First-principles data

- MgZnTe2 (space group I-42d), Li on Zn's site: r2SCAN+rVV10 with HSE06 band edges (remark: further charges may be stable) charge-state transition level (-/0) referenced to the VBM 0.24 eV, charge-state transition level (-/0) under the CBM 2.55 eV
- Ba₃SnTeS₄ (space group Cmcm, no. 63), F-on-Te substitution (F_Te): r2SCAN+rVV10 with HSE06 band edges charge-state transition level (-/+) referenced to the VBM 1.40 eV, charge-state transition level (-/+) under the CBM 1.35 eV
- Ruddlesden-Popper Sr2SnO4 (space group I4/mmm), Li on Sr's site: r2SCAN with HSE06 band edges charge-state transition level (-/0) referenced to the VBM 1.17 eV, charge-state transition level (-/0) under the CBM 3.34 eV
- cubic gallium arsenide, Li-In pair (Liᵢ–In_Ga): HSE06 hybrid DFT net spin moment at charge +1 0 Bohr magnetons